DFT results

CaNiMoO(PO4)2 [Pnma] by r2SCAN+U => formation energy -2.48 eV per atom
In1 La2 Zn2 [Cmmm] by r2SCAN => intensity reflection coefficient at 450 nm 56 %, intensity reflection coefficient at 550 nm 58 %, intensity reflection coefficient at 633 nm 57 %, intensity reflection coefficient at 650 nm 56 %
SrNi5Sb3 [Cmcm] by r2SCAN => bare plasma frequency ω_pl 2.77 eV, rms Fermi velocity ⟨v_F²⟩^(1/2) 3.20 ×10⁵ m/s, figure of merit ρ_0λ 21.6 ×10⁻¹⁶ Ω m², minimum plasma frequency 2.22 eV, maximum plasma frequency 3.16 eV, product of resistivity and electron mean free path along the most favourable axis 17.1 ×10⁻¹⁶ Ω m²
B1 Ga2 Pd6 [Fm-3m] by r2SCAN => bare plasma frequency ω_pl 4.09 eV, rms Fermi velocity ⟨v_F²⟩^(1/2) 4.62 ×10⁵ m/s, figure of merit ρ_0λ 15.4 ×10⁻¹⁶ Ω m²
MnCu4 [I4/m] by r2SCAN => unscreened Drude plasma energy 7.25 eV, lowest-energy plasmon 10.91 eV, −ε′/ε″ (633 nm) 0.20, opaque-surface solar absorptance α_sol 35 %, daylight transmittance of a 10 nm film 27 %, hyperbolic spectral bandwidth Δ(ħω) 0.00 eV
Ba3 Ga2 Pb2 [Immm] by r2SCAN => Ga-site V_zz -3.70 ×10²¹ V/m², Ga quadrupolar asymmetry parameter η_Q 0.56, magnitude of C_Q(Ga) 15.3 MHz, highest-frequency Ga NQR line 8.04 MHz, Pb-site V_zz -30.1 ×10²¹ V/m², Pb quadrupolar asymmetry parameter η_Q 0.67
Ac1 Ce3 La4 N8 [R-3m] by r2SCAN => Ce–N nearest-neighbor distance 2.55 Å, La–N nearest-neighbor distance 2.59 Å, Ac–N nearest-neighbor distance 2.66 Å
Zr4Ir7Ga6 [Im-3m] by r2SCAN => total magnetic moment per atom 0.05 μB/atom
Ta2IrSi2 [C2/m] by r2SCAN => worst-axis ρ_0λ 33.2 ×10⁻¹⁶ Ω m²
Al1 B4 Zr3 [Pmmm] by r2SCAN => G-modulus 153 GPa, Young's modulus E 360 GPa, ν 0.18, theoretical density 5.77 g/cm³, bulk modulus of elasticity 183 GPa, universal anisotropy index A^U 0.54
SrMgCr2O8 [P-3m1] by r2SCAN shifted to the HSE06 gap => long-wavelength limit of the optical refractive index n_∞ 1.98, optical permittivity ε_opt 3.93, real refractive index (589 nm) 2.06, long-wavelength birefringence 0.017, Δn(589 nm) 0.029, ν_d 17
Br5 La1 Na1 Rb1 [C2/c] by r2SCAN + spin-orbit coupling => energy separation of the spin-split valence bands 0.00 meV, valence-band spin-splitting strength α_v 0.00 eV Å, CB spin splitting 0.00 meV, linear spin-splitting coefficient of the conduction band 0.00 eV Å
Co1 Cu1 P2 Sr2 [P-6m2] by r2SCAN => Sr-site V_zz -3.72 ×10²¹ V/m², Sr quadrupolar asymmetry parameter η_Q 0.42, magnitude of C_Q(Sr) 27.5 MHz, highest-frequency Sr NQR line 4.51 MHz, Co-site V_zz -9.01 ×10²¹ V/m², Co quadrupolar asymmetry parameter η_Q 0.94
Fe3 Si2 Sr1 [P6_3/mmc] by r2SCAN => unscreened Drude plasma energy 4.39 eV, lowest principal unscreened plasma frequency 1.28 eV, lowest-energy plasmon 15.47 eV, −ε′/ε″ (633 nm) 0.34, opaque-surface solar absorptance α_sol 46 %, daylight transmittance of a 10 nm film 41 %
F1 La1 P1 Ru1 [P4/nmm] by r2SCAN => volume per atom 17.1 A^3/atom
Cr1 Cu1 Ga1 O4 [P4_122] by r2SCAN+U => hole effective mass in the ab plane 5.6 m₀, c-axis hole effective mass 4.6 m₀
Rh1 V2 Zr2 [I4/mmm] by r2SCAN => total magnetic moment per atom 0.00 μB/atom
Mg4 Pd3 Pt1 [R-3m] by r2SCAN => avg. Bader vol. (Mg) 5.4 Å³, avg. Bader vol. (Pd) 24.8 Å³, avg. Bader vol. (Pt) 29.0 Å³
Ba2 I1 P7 [P2_1/m] by r2SCAN+rVV10 => Ba 5p orbital occupancy per atom 6.0, normalized first moment of the occupied Ba 5p projected density of states about the VBM -13.05 eV, P 3p orbital occupancy per atom 3.6, I 5p orbital occupancy per atom 5.7, normalized first moment of the occupied I 5p projected density of states about the VBM -2.78 eV
La9InAl2 [P4/mmm] by r2SCAN => saturation magnetization 0.036 T, electron spin polarisation at ε_F 11 %
Ca2 Hf1 O6 Ti1 [P2_1/c] by r2SCAN shifted to the HSE06 gap => long-wavelength limit of the optical refractive index n_∞ 2.08, optical permittivity ε_opt 4.32, real refractive index (589 nm) 2.13, long-wavelength birefringence 0.010, Δn(589 nm) 0.011, ν_d 28
In3 Sc2 Ti1 [Cmmm] by r2SCAN => single-crystal elastic constant C11 132 GPa, single-crystal elastic constant C12 46.2 GPa, single-crystal elastic constant C13 55.1 GPa, single-crystal elastic constant C22 132 GPa, single-crystal elastic constant C23 53.7 GPa, single-crystal elastic constant C33 130 GPa
Co1 Ga4 [Im-3m] by r2SCAN => volume per atom 16.7 A^3/atom
RbTlIrF6 [P-31c] by r2SCAN => Ir 5d orbital occupancy per atom 6.5, normalized first moment of the occupied Ir 5d projected density of states about the VBM -3.24 eV, F 2p orbital occupancy per atom 5.6, normalized first moment of the occupied F 2p projected density of states about the VBM -4.53 eV
AgVTeO5 [P21/c] by r2SCAN => bulk modulus B_0 46 GPa
B4 Mn1 Ta1 [P6/mmm] by r2SCAN => d ln M/d ln V 2.16, bulk modulus of elasticity 186 GPa
Ge4 Mo3 Zr2 [P2_1/c] by r2SCAN => bare plasma frequency ω_pl 2.74 eV, rms Fermi velocity ⟨v_F²⟩^(1/2) 2.74 ×10⁵ m/s, figure of merit ρ_0λ 19.1 ×10⁻¹⁶ Ω m², minimum plasma frequency 2.47 eV, maximum plasma frequency 2.95 eV, product of resistivity and electron mean free path along the most favourable axis 17.0 ×10⁻¹⁶ Ω m²
C30H34 [P-1] by r2SCAN+rVV10 => single-crystal elastic constant C24 -1.6 GPa, single-crystal elastic constant C25 3.3 GPa, single-crystal elastic constant C26 0.9 GPa, single-crystal elastic constant C34 -2.0 GPa, single-crystal elastic constant C35 4.4 GPa, single-crystal elastic constant C36 -0.4 GPa
Co1 F6 Zr1 [R-3m] by r2SCAN+U => avg. Bader vol. (Co) 9.2 Å³, avg. Bader vol. (Zr) 9.9 Å³, avg. Bader vol. (F) 16.4 Å³
Cu1 In4 La1 [Cmcm] by r2SCAN => abs. cross section per particle volume (small sphere in water, 400–700 nm) 13 μm²/μm³, abs. cross section per particle volume (small sphere in water, 700–1350 nm) 3.7 μm²/μm³
Ge1 In3 Pt4 Y2 [P-4m2] by r2SCAN => unscreened Drude plasma energy 3.81 eV, lowest principal unscreened plasma frequency 2.29 eV, lowest-energy plasmon 13.34 eV, −ε′/ε″ (633 nm) 0.43, opaque-surface solar absorptance α_sol 41 %, daylight transmittance of a 10 nm film 31 %
Ni1 Pd4 Pt2 [Cmmm] by r2SCAN => calculated E_g 0.00 eV